DFT results

Task: estimate the DFT (r2SCAN) result for a Ga atom (neighbours O at 1.85, 1.87, 1.96 and 2.11 Å; H at 1.61 Å; nearest metal Ga at 2.72 Å; 1.61 Å from the defect) at interstitial H (charge -1; as H on metal; nearest metals Ga at 1.6 Å, Ga at 1.8 Å, Ga at 2.6 Å, Zn at 2.7 Å and Zn at 3.4 Å) in low-density amorphous InGaZnO4 (5.24 g/cm³) (remark: such values missed their lab check; a learned potential made the glass; usually not the lowest form at this charge).
Answer: gallium-71 quadrupolar coupling C_Q -22.4 MHz and ηQ 0.20